Ni3MnSr2Ge4 [C222], zinc substitutional on nickel (Zn(Ni)) (5-fold site), 1 in 9 by PET-OMat-S (machine-learned potential) => substitution energy E_sub 0.27 eV
Sn3Pd4ScBa2 [P-4m2], neutral scandium antisite on the palladium site (Sc(Pd)) (site 3 of 3), 30-atom cell, from the pure elements by PET-OMat-S (machine-learned potential) => formation energy 2.16 eV
Al12V [Im-3] by GGA-PBEsol => softest optical mode frequency at q = 0 (negative if unstable) 142.8 cm⁻¹
Al3In5Sb8 [Cm], neutral antimony monovacancy (V(Sb)) (site 6 of 8), 48-atom cell by DFT-LDA => calculated ε(lowest unoccupied) − ε(highest occupied) 0.000 eV
TeAsI [P21/m], free-standing 2D crystal, 4 layers by HISS+SOC => EA 4.45 eV
Cu7SrO12 [Im-3], iron substitutional on copper (Fe(Cu)) (4-fold site), 1 in 14 by HISS => total spin moment ms of the cell 11 μ_B, largest on-site spin moment 3.549 μ_B
Al9Ni2 [P21/c] by r2SCAN+rVV10 => DOS near EF (about ±0.4 eV) 0.312 states/eV per atom
In6PSb5 [C2] by SevenNet-0+D3(BJ) (machine-learned potential) (remark: without LO-TO splitting) => ω_max(Γ) 284 cm⁻¹
In2Ga4Te5Se, Sb substituting for Te (site 3 of 5) in a sheet, 1 in 15 by HSE12 (remark: doubtful) => VBM depth below vacuum 5.80 eV
Ca4In2O [I41/amd], (001) surface, 20.5 Å film by vdW-DF-cx => DOS near EF (about ±0.2 eV) 0.635 states/eV per atom
Cr2Ca2O5 [Cm], cobalt substitutional on chromium (Co(Cr)) (4-fold site), 1 in 8 by HSE (remark: not the ground state) => calculated largest energy gap near the Fermi level 2.419 eV, calculated ε(lowest unoccupied) − ε(highest occupied) 2.419 eV, total spin moment ms of the cell 23 μ_B, largest on-site spin moment 2.549 μ_B
NiAl3 [Pnma], Hg substituting for Al (3-fold site), 1 in 24 by mBEEF => DOS near EF (about ±0.4 eV) 0.293 states/eV per atom